Calculated properties

Cd2BaCs2Se4 [C2/m] was studied in vdW-DF-cx (remark: doubtful), where its hole mass (harmonic mean over directions) equals 1.151 m_e.
Within DFT (PBEsol), TaCd2N3 [C2/m] (+2.4% uniaxial strain parallel to [100]) (remark: doubtful) is found to have a hole mass (harmonic mean over directions) of 0.613 m_e.
Within mBJ, TlHgCsCl6 [P312] (+3% uniaxial strain parallel to [11-20]) (remark: doubtful) is found to have a hole mass (harmonic mean over directions) of 9.107 m_e.
Se [Pnnm] was studied in r2SCAN+D3(BJ) (remark: doubtful), where its hole mass (harmonic mean over directions) equals 1.517 m_e. In the lab, Se (trigonal, P3121) shows a hole mass of 1.4 m_e (density-of-states).